trigonal ordered In0.75Ga0.25Se [P3m1], neutral In_Ga center (site 2 of 2), 48-atom cell, from the pure elements / PBE+D4 (remark: doubtful: it includes the strain energy of another functional's geometry) / formation energy: -0.05 eV
monoclinic BiSb3SeTe5 [Cm], neutral Te_Sb center (site 2 of 3), 30-atom cell, from the pure elements / r2SCAN+D4 (remark: doubtful: it includes the strain energy of another functional's geometry) / formation energy: 0.98 eV
tetragonal Au4Al5Zn3 [P-42m], neutral Au_Zn center (next to 2 Al, 4 Au and 4 Zn), 24-atom cell, from the pure elements / GGA-PBE / formation energy: 0.26 eV
Ge, neutral Ge_i center, 32-atom cell, from the pure elements / MACE-MPA-0 (machine-learned potential) / formation energy: 2.74 eV
monoclinic ordered Pt2Ge0.5Si0.5 [C2/m], neutral Pt_Si center, 24-atom cell, from the pure elements / GGA-PBEsol / formation energy: 3.72 eV
tetragonal HfGeSi4N8 [I-4], neutral Li_i center, 28-atom cell, from the pure elements / GGA-PBEsol / formation energy: 1.94 eV
trigonal ZrPtS2Se2 [P3m1], neutral Se_Pt center, 24-atom cell, from the pure elements / r2SCAN+rVV10 (remark: doubtful: it includes the strain energy of another functional's geometry) / formation energy: 2.19 eV
rhombohedral ordered In0.5Ga0.5AlO3 [R3], neutral O_i center, 40-atom cell, from the pure elements / MACE-MPA-0 (machine-learned potential) / formation energy: 2.54 eV
monoclinic ordered Ge1.25Si0.75C [Pm], neutral Si_C center (site 3 of 4), 24-atom cell, from the pure elements / GGA-PBE / formation energy: 0.75 eV
hexagonal close-packed Ti, neutral H_i center, 36-atom cell, from the pure elements / r²SCAN / formation energy: -0.52 eV
tetragonal ThRhSi3 [I4mm], neutral Th_i center, 25-atom cell, from the pure elements / GGA-PBEsol / formation energy: 7.11 eV
Sr2MgMoO6 [I4/m], neutral Mg-on-Mo antisite, 40-atom cell, from the pure elements / DFT-LDA (remark: doubtful: it includes the strain energy of another functional's geometry) / formation energy: 8.79 eV
cubic ordered Hf0.5Ti0.5W2 [F-43m], neutral Hf_W center, 24-atom cell, from the pure elements / PET-OMat-S (machine-learned potential) / formation energy: 0.97 eV
rhombohedral CdPtF6 [R-3], neutral Cd_Pt center, 32-atom cell, from the pure elements / SevenNet-l3i5 (machine-learned potential) / formation energy: 0.34 eV
alpha-cristobalite SiO2, neutral Si_i center, 24-atom cell, Si-rich / rSCAN (remark: doubtful: it includes the strain energy of another functional's geometry) / formation energy: 5.14 eV
InGaP2 [Pmn21], neutral P-on-In antisite, under -2.25% of biaxial strain in the (001) plane, 32-atom cell, from the pure elements / SevenNet-0 (machine-learned potential) / formation energy: 0.68 eV
chalcopyrite CuBS2, neutral V_Cu center, 32-atom cell, from the pure elements / GGA-PBEsol / formation energy: 0.62 eV
CuAu-ordered Ga0.5Al0.5N [P-4m2], neutral Li_i center, 32-atom cell, from the pure elements / MACE-MPA-0 (machine-learned potential) / formation energy: 0.61 eV
monoclinic HfSnS2Se2 [P2/m], neutral Sn_i center, 24-atom cell, from the pure elements / PBE+D3(BJ) / formation energy: -0.20 eV
GaN, neutral V_N center, 36-atom cell, N-rich / GGA-PBE / formation energy: 3.60 eV
monoclinic ordered Mg0.25Zn0.75O [Pm], neutral V_Mg center, 32-atom cell, from the pure elements / PBEsol+D3(BJ) (remark: doubtful: it includes the strain energy of another functional's geometry) / formation energy: 8.97 eV
trigonal ordered Si3Sn1.5Ge0.5C [P3], neutral V_Si center (site 2 of 2), 36-atom cell, from the pure elements / GGA-PBE (remark: doubtful: it includes the strain energy of another functional's geometry) / formation energy: 2.72 eV
trigonal Ga3PAs2 [P3m1], neutral V_As center (site 2 of 2), 24-atom cell, from the pure elements / PW91 (remark: doubtful: it includes the strain energy of another functional's geometry) / formation energy: 2.86 eV
triclinic ordered K1.5Na1.5BS3 [P-1], neutral V_Na center (8-fold site), 28-atom cell, from the pure elements / GGA-PBEsol / formation energy: 3.01 eV
monoclinic ordered Hf0.4Zr0.6N [C2/m], neutral V_Zr center (site 1 of 2), 30-atom cell, from the pure elements / DFT-LDA (remark: doubtful: it includes the strain energy of another functional's geometry) / formation energy: 3.26 eV
Ni2Al5 [P63/mmc], neutral Al vacancy (next to 8 Al and 3 Ni), 28-atom cell, Al-rich / PET-OMat-S (machine-learned potential) / formation energy: 0.74 eV
orthorhombic YHf2Zr [Pmm2], neutral Hf_Zr center, 32-atom cell, from the pure elements / GGA-PBEsol / formation energy: 0.03 eV
InBAlAs3 [Imm2], neutral Al-on-In antisite, 30-atom cell, from the pure elements / MACE-MPA-0 (machine-learned potential) / formation energy: -0.70 eV
cubic perovskite CsCdF3 [Pm-3m], neutral Cd vacancy, 40-atom cell, from the pure elements / r²SCAN (remark: doubtful) / formation energy: 7.93 eV
WMo3Te8 [Pmm2], neutral Te vacancy (site 2 of 4), 24-atom cell, from the pure elements / SevenNet-l3i5 (machine-learned potential) (remark: doubtful: it includes the strain energy of another functional's geometry) / formation energy: 2.01 eV
WSiC2 [P3m1], neutral C vacancy (next to 4 W), 32-atom cell, from the pure elements / revTPSS (remark: doubtful: it includes the strain energy of another functional's geometry) / formation energy: -0.12 eV
monoclinic ordered In0.8Al0.2As [Cm], neutral V_As center (site 1 of 5), 30-atom cell, from the pure elements / PET-OMat-S (machine-learned potential) / formation energy: 2.46 eV